Calculated properties

With r²SCAN with HSE06's shift, we obtain for a-B0.58Na0.3Ba0.12O1.14 (remark: a learned potential made the glass) a theoretical optical band gap E_g from the Tauc plot of 6.24 eV and a refractive index at 633 nm of 1.567.

With r2SCAN, we obtain for amorphous Zr52Mg48 oxide (remark: a learned potential made the glass) a zero-frequency dielectric constant of 19.9.

Calculations on a-Al0.61Ti0.23Hf0.16O1.7 with r²SCAN+rVV10 (remark: a learned potential made the glass) yield a ρ of 4.644 g/cm3, a Young's modulus (Y) of 145 GPa, an average cation coordination number of 5.20, a bond length (mean) of 1.903 Å and an energy of formation ΔE_f of -3.32 eV per atom.

Calculations on a-Si0.92Zn0.08Ox with r²SCAN+rVV10 (remark: a learned potential made the glass) yield a ρ of 2.348 g/cm3, a Young's modulus (Y) of 63.1 GPa, an average cation coordination number of 3.92, a bond length (mean) of 1.634 Å and an energy of formation ΔE_f of -2.89 eV per atom.

With r2SCAN, we obtain for a-As0.38Se0.37Ge0.25 (remark: a learned potential made the glass) a zero-frequency dielectric constant of 12.9.

With r²SCAN+rVV10, we obtain for amorphous Si77Y18B5 oxide (remark: a learned potential made the glass) a ρ of 2.814 g/cm3, a Young's modulus (Y) of 63.6 GPa, an average cation coordination number of 4.29, a bond length (mean) of 1.778 Å and an energy of formation ΔE_f of -3.07 eV per atom.

Calculations on a-Se0.53As0.33S0.14 with r²SCAN with HSE06's shift (remark: a learned potential made the glass) yield a refractive index at 1550 nm of 2.726.

With r2SCAN, we obtain for amorphous Y63Sc21Zr9Hf7 oxynitride with 25% N (remark: a learned potential made the glass) a zero-frequency dielectric constant of 20.9.

With r²SCAN+rVV10, we obtain for a-Zn0.65Al0.14Si0.13Sn0.08O1.28 (remark: a learned potential made the glass) a ρ of 4.892 g/cm3, a Young's modulus (Y) of 102 GPa, an average cation coordination number of 4.37, a bond length (mean) of 1.933 Å and an energy of formation ΔE_f of -2.08 eV per atom.

With r²SCAN+rVV10, we obtain for amorphous silicon aluminum calcium oxynitride (Si0.6Al0.23Ca0.17O0.543N0.781) (remark: a learned potential made the glass) a ρ of 2.955 g/cm3, a Young's modulus (Y) of 158 GPa, an average cation coordination number of 4.46, a bond length (mean) of 1.933 Å and an energy of formation ΔE_f of -1.97 eV per atom.

With r2SCAN, we obtain for amorphous silicon aluminum zirconium oxynitride (Si0.48Al0.37Zr0.15O1.044N0.514) (remark: a learned potential made the glass) a zero-frequency dielectric constant of 9.10.

With r2SCAN, we obtain for amorphous Zr63Hf25Lu12 oxynitride with 15% N (remark: a learned potential made the glass) a zero-frequency dielectric constant of 22.5.

With r2SCAN, we obtain for amorphous silicon boron aluminum oxynitride (Si0.89B0.06Al0.05O0.873N0.714) (remark: a learned potential made the glass) a zero-frequency dielectric constant of 5.78.

With a learned potential, we obtain for amorphous Si56La38Mg6 oxide a ρ of 4.075 g/cm3, a number density of atoms of 68.89 atoms/nm³ and an average cation coordination number of 5.30.

With r2SCAN, we obtain for Ni0.52Fe0.36P0.12 amorphous alloy (remark: a learned potential made the glass) a ρ of 7.963 g/cm3, a mean number of nearest neighbours of 12.2, a bond length (mean) of 2.513 Å and an energy of formation ΔE_f of -0.0973 eV per atom.

Calculations on amorphous Fe63Ni23Hf14 with r2SCAN (remark: a learned potential made the glass) yield a ρ of 9.452 g/cm3, a mean number of nearest neighbours of 12.6, a bond length (mean) of 2.644 Å and an energy of formation ΔE_f of -0.0102 eV per atom.